With r2SCAN+rVV10, we obtain for SiCl$_4$* on rutile SnO$_2$(110) fluorinated with 4.7 on-top and 4.7 bridging F per nm² (adsorbed without dissociation, 0.78/nm²) (remark: at best metastable, as a reacted form is lower in r2SCAN+rVV10) a net Bader charge of the adsorbate of 0.04 e and a VL shift upon adsorption of -0.16 eV.

With harmonic transition-state theory on RPBE//rev-vdW-DF2, we obtain for CHNH* → HCN* + H* on Al/Co-terminated CoAl(110) (remark: may include the slab's own magnetism) a base-10 logarithm of the forward reaction rate constant in s⁻¹ at 200 °C of 1.5, a base-10 logarithm of the forward reaction rate constant in s⁻¹ at 300 °C of 3.6, a base-10 logarithm of the forward reaction rate constant in s⁻¹ at 400 °C of 5.1 and a common logarithm of the rate constant of the back reaction in s⁻¹ per site, at 300 °C and unit coverages of -1.0.

With DFT (r2SCAN), we obtain for a Zn atom (bonded to 4 O at 1.89 to 2.13 Å) (the lower in coupling of 2 such) in a-Ga-Zn-O (cation ratio Ga:Zn = 1:5) (melt-quench model no. 1, without defects) (remark: such values missed their lab check; a learned potential made the glass) a zinc-67 quadrupolar coupling C_Q of 27.8 MHz and a quadrupolar asymmetry parameter η$_Q$ of 0.76.

With LAK + Landauer transport, we obtain for the fcc Rh(111) / 12.4 C atoms per nm² / fcc Rh(111) junction (listed from the bottom up, close-packed rows parallel, the two leads twinned) (remark: the same calculation in r2SCAN missed its lab check on sharp joins of pure metals; an idealized interface; a lower structure may exist) a resistance-area product of 0.622 fΩ m², an average electron reflection coefficient of 57.9 % and a Landauer G/A of 0.9322 ×10¹⁵ S/m².

Calculations on the reaction [C2H5O]* + HfCp(NMe2)3 → NMe2* + [C2H5O]Hf(C5H5)(NMe2)2 (HfCp(NMe2)3 = (cyclopentadienyl)tris(dimethylamido)hafnium) at a full inhibitor layer of ethanol (bound by EtOH → C2H5O* + ½ H2; 4.7 per nm²), less one molecule per cell, on pristine Cu(111) (simulation cell cross-section 1.48 nm²) with rev-vdW-DF2//r2SCAN+rVV10 (remark: not checked against measurements; from a constrained structure, not a true saddle) yield a transition-state energy referenced to the reactants at infinite separation of 0.05 eV and a transition-state energy relative to the adsorbed state of 0.75 eV.

Calculations on the gas-phase reaction P(NEtMe)3 → P(NEtMe)2 + NEtMe with ωB97M-V//PBE0-D3(BJ) (remark: not checked against measurements) yield a bond dissociation enthalpy (BDE) at 298 K of 289.3 kJ/mol, a Gibbs free energy of reaction at 298 K and 1 bar of 224 kJ/mol, a Gibbs free energy of reaction at 500 K and 1 bar of 179 kJ/mol and a Gibbs free energy of reaction at 700 K and 1 bar of 135 kJ/mol.

With DFT (PBEsol), we obtain for O-deficient, Mg-doped monoclinic HfO$_2$ (P21/c), 6.25% of cation sites holding Mg and 3.12% of O sites empty for charge neutrality (epitaxially strained to the (111) plane of the polar phase at 0% biaxial strain, in its own lowest-energy orientation, single Hf$_{30}$Mg$_2$O$_{62}$ SQS) (remark: not checked against measurements; the monoclinic phase is strongly distorted) a direction-averaged clamped-strain static permittivity of 24.4, an ε$_r$,⊥ (static, clamped), long axis ~55° and twofold axis ~55° to the film's normal, normal within its acute angle of 21.1, a one third of the trace of the optical dielectric tensor of 4.81, a smallest principal value of ε$_r$^S (static) of 16.2, a middle eigenvalue of the static dielectric tensor at fixed strain of 22.4 and a maximum principal value of the clamped static dielectric tensor (constant strain) of 34.7.

With rev-vdW-DF2 on r2SCAN+rVV10 geometries, we obtain for one Au atom on unsupported monolayer 1H-MoS$_2$ with a 21.8° tilt boundary of pentagon-heptagon pairs, S-S bonded (remark: the same calculation in r2SCAN+rVV10 missed its lab check) a binding energy at the most stable site, relative to the free atom (positive = bound) of 1.60 eV, an energy of the transition state for crossing the sheet, with the free atom as zero of -0.40 eV, an energy of the lowest-energy site referenced to the adatom on the pristine sheet of -0.71 eV and an energy at the top of the pass-through path measured from the adatom state on the pristine monolayer of 0.50 eV.

Calculations on the reaction IrCp(CO)2(g) + 23/4 O2(g) → Ir(s) + 5 CO2(g) + 2 CO(g) + H2(g) + 3/2 H2O(g) with optB88-vdW//rev-vdW-DF2 (remark: this method missed its lab check, putting depositions too far uphill) yield a reaction energy without zero-point or thermal corrections of -22.93 eV, a free energy of reaction, ΔG$_r$, at 200 °C and a partial pressure of 1 bar for each gas of -24.62 eV, a free energy of reaction, ΔG$_r$, at 300 °C and a partial pressure of 1 bar for each gas of -24.96 eV and a free energy of reaction, ΔG$_r$, at 400 °C and a partial pressure of 1 bar for each gas of -25.29 eV.

Calculations on a Ga atom (neighbours O at 1.83, 1.85, 1.86 and 1.89 Å; nearest metal In at 3.21 Å) in amorphous 10:1:1 indium-gallium-zinc oxide (melt-quench model no. 3, without defects) with LAK ΔSCF on r2SCAN geometries (remark: not checked against measurements; a learned potential made the glass) yield a XPS chemical shift ΔE$_b$ of the Ga 2p level relative to its mean in the defect-free film of 0.07 eV.

Calculations on the reaction Mo(N(CH3)2)3* → Mo(N(CH3)2)2* + N(CH3)2* on Si-terminated Mo3Si(110) with r2SCAN+rVV10//rev-vdW-DF2 (remark: the same calculation in rev-vdW-DF2 missed its lab check) yield an activation energy (E$_a$) relative to the adsorbed reactant state of 0.33 eV.

Calculations on a recoiling N atom in Si3N4 (β-Si3N4 structure, off the threefold axes, bonded to 3 Si, 182-atom cell at 0 K, kicked about 3° off [10-10], 74° from pointing at a bonded neighbour, on a line that passes 0.2 Å from the N atom 4.2 Å ahead) with r2SCAN molecular dynamics yield a maximum excursion d$_{max}$ of the primary knock-on atom (PKA) following a recoil of 11.9 eV of 1.55 Å, a maximum excursion d$_{max}$ of the primary knock-on atom (PKA) following a recoil of 14.3 eV of 1.77 Å, a maximum excursion d$_{max}$ of the primary knock-on atom (PKA) following a recoil of 17.2 eV of 2.35 Å, a maximum excursion d$_{max}$ of the primary knock-on atom (PKA) following a recoil of 18.8 eV of 2.53 Å and a maximum excursion d$_{max}$ of the primary knock-on atom (PKA) following a recoil of 20.6 eV of 4.46 Å.